First-principles data

According to PET-OMAD-S (machine-learned potential), CsScTe2 [C2/c, monoclinic] has an average volume per atom of 43.4 Å3/atom.